indium phosphide, In-site C (CIn), 1×10²⁰ cm⁻³ defects in the -1 charge state, C displaced from the lattice site on relaxation, without phonon–carrier scattering by PBEsol (partly with r2SCAN force constants) + T-matrix and Boltzmann transport (remark: the same calculation in r2SCAN missed its lab check on dopants that give free carriers; the defect's scattering is probably a little low; rough, as its electronic state depends on the k-points; the force constants are rough) => mean phonon-defect scattering rate from the force-constant change alone (0.5 THz) 0.15 ns⁻¹, mean phonon-defect scattering rate from the force-constant change alone (1 THz) 5.4 ns⁻¹, mean phonon-defect scattering rate from the force-constant change alone (1.5 THz) 80 ns⁻¹, mean phonon-defect scattering rate from the force-constant change alone (2 THz) 88 ns⁻¹, mean phonon-defect scattering rate from the force-constant change alone (3 THz) 180 ns⁻¹
zinc oxide, Zn-site Pt (PtZn), 1E20 defects/cm3, defect charge -1 e, 1 unpaired e⁻, Pt relaxed away from the ideal site, free-carrier scattering not included by r2SCAN + T-matrix and Boltzmann transport (remark: this method missed its lab check on dopants that give free carriers; the defect's scattering is probably a little low; leaves out scattering by the defect's spin or reorientation) => mean phonon-defect scattering rate from the force-constant change alone (1.5 THz) 71 ns⁻¹, mean phonon-defect scattering rate from the force-constant change alone (2 THz) 33 ns⁻¹, mean phonon-defect scattering rate from the force-constant change alone (3 THz) 74 ns⁻¹, mean phonon-defect scattering rate from the force-constant change alone (4 THz) 71 ns⁻¹
zinc telluride, Te-site Sn (SnTe), charge state -2, free-carrier scattering neglected, defect concentration 1 × 10²⁰ cm⁻³ by r2SCAN + T-matrix and Boltzmann transport (remark: this method missed its lab check on dopants that give free carriers; the defect's scattering is probably a little low; the change in the bonds probably reaches beyond the atoms calculated) => mean phonon-defect scattering rate from the force-constant change alone (0.5 THz) 0.073 ns⁻¹, mean phonon-defect scattering rate from the force-constant change alone (1 THz) 2.9 ns⁻¹, mean phonon-defect scattering rate from the force-constant change alone (1.5 THz) 75 ns⁻¹, mean phonon-defect scattering rate from the force-constant change alone (2 THz) 51 ns⁻¹
β-silicon nitride in P6_3/m, no. 176, interstitial Na (Na_{i}), charge state +1, free-carrier scattering neglected, defect concentration 1 × 10²⁰ cm⁻³ by r2SCAN + T-matrix and Boltzmann transport (remark: this method missed its lab check on dopants that give free carriers; the defect's scattering is probably a little low; this method makes the pure crystal's conductivity far too high; rough, as an atom is too loosely held to be harmonic) => mean phonon-defect scattering rate from the force-constant change alone (2 THz) 0.89 ns⁻¹, mean phonon-defect scattering rate from the force-constant change alone (3 THz) 14 ns⁻¹, mean phonon-defect scattering rate from the force-constant change alone (4 THz) 120 ns⁻¹, mean phonon-defect scattering rate from the force-constant change alone (6 THz) 24 ns⁻¹, mean phonon-defect scattering rate from the force-constant change alone (8 THz) 45 ns⁻¹, mean phonon-defect scattering rate from the force-constant change alone (12 THz) 28 ns⁻¹
cubic boron arsenide, B-site Mo (MoB), charge 0, 1 unpaired e⁻, defect conc. 1E20/cm³ by HSE06 (partly with r2SCAN force constants) + T-matrix and Boltzmann transport (remark: the same calculation in r2SCAN missed its lab check; leaves out scattering by the defect's spin or reorientation; rough, as its electronic state depends on the k-points) => mean phonon-defect scattering rate from the force-constant change alone (1.5 THz) 0.59 ns⁻¹, mean phonon-defect scattering rate from the force-constant change alone (2 THz) 2.0 ns⁻¹, mean phonon-defect scattering rate from the force-constant change alone (3 THz) 18 ns⁻¹, mean phonon-defect scattering rate from the force-constant change alone (4 THz) 160 ns⁻¹, mean phonon-defect scattering rate from the force-constant change alone (6 THz) 78 ns⁻¹, mean phonon-defect scattering rate from the force-constant change alone (8 THz) 41 ns⁻¹
indium gallium zinc oxide in R3m, no. 160, In-site Gd (GdIn), ordered cell, neutral defect density 1e20 cm⁻³ by r2SCAN + T-matrix and Boltzmann transport (remark: this method missed its lab check; the real, disordered material conducts heat much less well) => mean phonon-defect scattering rate from the force-constant change alone (0.5 THz) 0.0022 ns⁻¹, mean phonon-defect scattering rate from the force-constant change alone (1 THz) 0.035 ns⁻¹, mean phonon-defect scattering rate from the force-constant change alone (1.5 THz) 0.18 ns⁻¹, mean phonon-defect scattering rate from the force-constant change alone (2 THz) 0.89 ns⁻¹, mean phonon-defect scattering rate from the force-constant change alone (3 THz) 17 ns⁻¹, mean phonon-defect scattering rate from the force-constant change alone (4 THz) 20 ns⁻¹
c-indium oxide, interstitial Na (Na_{i}), charge state +1, free-carrier scattering neglected, defect concentration 1 × 10²⁰ cm⁻³ by r2SCAN + T-matrix and Boltzmann transport (remark: this method missed its lab check on dopants that give free carriers; the defect's scattering is probably a little low) => mean phonon-defect scattering rate from the force-constant change alone (0.5 THz) 0.014 ns⁻¹, mean phonon-defect scattering rate from the force-constant change alone (1 THz) 0.25 ns⁻¹, mean phonon-defect scattering rate from the force-constant change alone (1.5 THz) 1.5 ns⁻¹, mean phonon-defect scattering rate from the force-constant change alone (2 THz) 6.0 ns⁻¹, mean phonon-defect scattering rate from the force-constant change alone (3 THz) 46 ns⁻¹, mean phonon-defect scattering rate from the force-constant change alone (4 THz) 66 ns⁻¹
zinc-blende boron phosphide in F-43m, no. 216, interstitial Ta (Ta_{i}), charge state +1, free-carrier scattering neglected, defect concentration 1 × 10²⁰ cm⁻³ by r2SCAN + T-matrix and Boltzmann transport (remark: this method missed its lab check on dopants that give free carriers) => mean phonon-defect scattering rate from the force-constant change alone (1.5 THz) 1.0 ns⁻¹, mean phonon-defect scattering rate from the force-constant change alone (2 THz) 3.7 ns⁻¹, mean phonon-defect scattering rate from the force-constant change alone (3 THz) 30 ns⁻¹, mean phonon-defect scattering rate from the force-constant change alone (4 THz) 140 ns⁻¹, mean phonon-defect scattering rate from the force-constant change alone (6 THz) 230 ns⁻¹, mean phonon-defect scattering rate from the force-constant change alone (8 THz) 220 ns⁻¹
diamond-cubic Ge in Fd-3m, interstitial Fe, neutral, 2 unpaired electrons, 1e20 defects/cm³ by r2SCAN + T-matrix and Boltzmann transport (remark: this method missed its lab check; leaves out scattering by the defect's spin or reorientation; sensitive to a small gap between the defect's levels) => mean phonon-defect scattering rate from the force-constant change alone (0.5 THz) 0.016 ns⁻¹, mean phonon-defect scattering rate from the force-constant change alone (1 THz) 0.28 ns⁻¹, mean phonon-defect scattering rate from the force-constant change alone (1.5 THz) 2.5 ns⁻¹, mean phonon-defect scattering rate from the force-constant change alone (2 THz) 32 ns⁻¹, mean phonon-defect scattering rate from the force-constant change alone (3 THz) 25 ns⁻¹, mean phonon-defect scattering rate from the force-constant change alone (4 THz) 17 ns⁻¹
aluminum nitride, interstitial Pt (Pt_{i}), electrically neutral, 1x10^20 defects/cc by PBEsol (partly with r2SCAN force constants) + T-matrix and Boltzmann transport (remark: the same calculation in r2SCAN missed its lab check) => mean phonon-defect scattering rate from the force-constant change alone (2 THz) 0.93 ns⁻¹, mean phonon-defect scattering rate from the force-constant change alone (3 THz) 6.1 ns⁻¹, mean phonon-defect scattering rate from the force-constant change alone (4 THz) 29 ns⁻¹, mean phonon-defect scattering rate from the force-constant change alone (6 THz) 180 ns⁻¹, mean phonon-defect scattering rate from the force-constant change alone (8 THz) 180 ns⁻¹, mean phonon-defect scattering rate from the force-constant change alone (12 THz) 200 ns⁻¹
4H-silicon carbide in P6_3mc, no. 186, C-site Na (NaC), 4H, hexagonal C site, q=+2, 1 unpaired e⁻, Na in a vacancy–interstitial-like position, 1·10²⁰ defects per cm³, free-carrier scattering neglected by PBEsol (partly with r2SCAN force constants) + T-matrix and Boltzmann transport (remark: the same calculation in r2SCAN missed its lab check on dopants that give free carriers; the defect's scattering is probably a little low; leaves out scattering by the defect's spin or reorientation; from a small supercell, whose images affect the defect strongly; rough, as a distortion around the defect is nearly unstable; sensitive to a small gap between the defect's levels) => mean phonon-defect scattering rate from the force-constant change alone (2 THz) 2.5 ns⁻¹, mean phonon-defect scattering rate from the force-constant change alone (3 THz) 200 ns⁻¹, mean phonon-defect scattering rate from the force-constant change alone (4 THz) 120 ns⁻¹, mean phonon-defect scattering rate from the force-constant change alone (6 THz) 110 ns⁻¹, mean phonon-defect scattering rate from the force-constant change alone (8 THz) 130 ns⁻¹, mean phonon-defect scattering rate from the force-constant change alone (12 THz) 140 ns⁻¹
gallium arsenide, Ga-site Ir (IrGa), electrically neutral, 1x10^20 defects/cc by r2SCAN + T-matrix and Boltzmann transport (remark: this method missed its lab check; rough, as its electronic state depends on the k-points; rough, as its distortion may be an artifact of one k-point) => mean phonon-defect scattering rate from the force-constant change alone (0.5 THz) 1.4 ns⁻¹, mean phonon-defect scattering rate from the force-constant change alone (1 THz) 260 ns⁻¹, mean phonon-defect scattering rate from the force-constant change alone (1.5 THz) 100 ns⁻¹, mean phonon-defect scattering rate from the force-constant change alone (2 THz) 50 ns⁻¹, mean phonon-defect scattering rate from the force-constant change alone (3 THz) 63 ns⁻¹, mean phonon-defect scattering rate from the force-constant change alone (4 THz) 9.0 ns⁻¹
zinc-blende Ge0.5Si0.5, Si-site Mg (MgSi), ordered configuration, charge state 0, spin S = 2/2, n_def = 1 × 10²⁰ cm⁻³ by HSE06 (partly with r2SCAN force constants) + T-matrix and Boltzmann transport (remark: the same calculation in r2SCAN missed its lab check; leaves out scattering by the defect's spin or reorientation; the change in the bonds probably reaches beyond the atoms calculated; rough, as its electronic state depends on the k-points; the real, disordered material conducts heat much less well) => mean phonon-defect scattering rate from the force-constant change alone (0.5 THz) 0.046 ns⁻¹, mean phonon-defect scattering rate from the force-constant change alone (1 THz) 0.86 ns⁻¹, mean phonon-defect scattering rate from the force-constant change alone (1.5 THz) 7.0 ns⁻¹, mean phonon-defect scattering rate from the force-constant change alone (2 THz) 170 ns⁻¹, mean phonon-defect scattering rate from the force-constant change alone (3 THz) 100 ns⁻¹, mean phonon-defect scattering rate from the force-constant change alone (4 THz) 83 ns⁻¹